clean Mo(110) surface, C atom (in C14H20HfO; bonded to H and 2 C, and to 2 Mo of the surface; one of 3 alike) of reacted Hf(MeCp)2Me(OMe) (rearranged), 0.65 nm⁻² coverage by PBEsol ΔSCF on r2SCAN+rVV10 geometries (remark: not checked against measurements; other products may be lower) => core-level C 1s binding-energy shift (relative to C bonded to H, 2 C and Hf in gaseous Hf(MeCp)2Me(OMe), a weighted mean over 8 such atoms, after adding the adsorbate-free surface's work function) -0.90 eV
hydroxylated α-Al2O3(0001), with 15.3 bridging OH per nm², band of the O-H stretch of weakly hydrogen-bonded OH bonded to two Al (the higher in wavenumber of 2 such; one mode per cell) at the reacting site after the step O-SiMe3* + Al2Me6 → O-Al2Me5* + SiMe4 (earlier: SiMe3(NMe2) binds at O-H and loses NMe2 as HNMe2), 1.4 nm² cell by DFT-PBEsol (remark: the product may have lower forms) => mean length of the stretching bonds 0.969 Å
TeO2 (amorphous), reaction Te-O + H2O → Te-OH + H-O of one molecule with one Te-O bond, for one representative 2.02 Å Te–O bond, attacked Te coordinated by 4 O, leaving O by 2 Te, Te–O–Te angle 119° by PBE0-D3(BJ) on r2SCAN+rVV10 geometries (remark: a learned potential made the glass; the attacked bond doesn't fully break) => calculated gap of the cell at Γ (at the transition state) 4.72 eV, calculated gap of the cell at Γ (in the product) 4.73 eV
monoclinic ZrO2, complex of oxygen-site nitrogen and zirconium-site titanium, charge +2, spin 1/2, on the O site with 3 Zr at a mean 2.09 Å, about C1 symmetry, nucleus: Ti with 6 O at 1.92 to 2.28 Å and 1 N at 2.02 Å, part of the defect, 2.02 Å from the atom with the most spin by DD-PBE0 on HSE06 geometries (remark: not checked against measurements) => quadrupole coupling eQVzz/h of ⁴⁷Ti -40.3 MHz
thermal ALD Ir on Ir(111), pulse sequence Ir(CH2CHCH2)3 → O2 → NH3, doses: 10 Pa for 2 s then 100 Pa for 10 s then 100 Pa for 10 s, with 5 s purges by a mean-field microkinetic model on RPBE//rev-vdW-DF2 (worse than guessing on published processes) (remark: this model missed its lab check; the precursor already loosens a ligand as it lands; the model has no sink for the precursor's carbon, so any that stays limits growth; etching; that may be false, as this functional puts deposition too far uphill; not yet steady; etching may be this functional's error) => net Ir growth per cycle (200 °C) -260 atoms/nm²
aqueous [Cu(C2H3O2)3(H2O)2]⁻, square pyramidal, doublet, ligand bound by 3 carboxyl O; ligand, in any protonation state: acetate by ωB97M-V/SMD//B3LYP-D4 with 12 explicit outer waters => total intrinsic atomic orbital charge on the outer waters -0.37 e
Ni substituting for Cu at the Σ5 (310)[001] symmetric tilt grain boundary in θ-CuAl2, 1.1 at/nm² of solute by DFT-PBEsol (remark: not checked against measurements; may include another fault beside the boundary) => segregation energy from the same sort of site in bulk CuAl2 (negative if bound) (most stable site) -0.04 eV
unsupported 6-cation-layer ZrO2 (-111) slab cleaved from the monoclinic P21/c phase, bare, 1 Sn replacing Zr per 44 Å² cell, dopants in the second cation layer of the film by PBEsol on r2SCAN+rVV10 geometries (remark: not checked against measurements) => solution energy (taking up rutile SnO2 and giving off monoclinic ZrO2) 0.440 eV per Sn, change on doping in the vacuum-level step (face near the dopants minus far face) -0.01 eV
iridium silicide IrSi in Pnma, No. 62, vacancy-mediated migration of lanthanum, replacing silicon, paired with a silicon vacancy, b the shortest and c the longest axis by optB86b-vdW on r2SCAN geometries (remark: the same calculation in r2SCAN missed its lab check; may not be converged with the cell's size; an upper bound) => activation energy of diffusion at a fixed vacancy concentration -0.35 eV
reactant complex of the gas-phase abstraction Rh(EtCp)(chd) + OH → Rh(cyclo[C(CHCH3)CHCHCHCH])(chd) + H2O, doublet; chd: 1,3-cyclohexadiene by ωB97M-V//ωB97X-D3(BJ) (remark: not checked against measurements) => enthalpy at 298 K relative to the separated reactants -150.0 kJ/mol
one B atom adsorbed on a monolayer of h-BN by rev-vdW-DF2 (remark: the same calculation in r2SCAN+rVV10 missed its lab check on barriers) => hopping diffusion barrier in the easiest direction 0.241 eV
third transition state in the aqueous cleavage of the Si-O bond of Si-OH at a corner of the cube Si8O12, whose other corners bear H (a cluster model of SiO2) by HF, 3 further explicit waters, etchant at 1 mol/L, associative path; at this point: Si-O breaks by B3LYP-D4/C-PCM => Si-O distance (bond to the leaving group) 2.242 Å, magnitude of the imaginary frequency 126 cm-1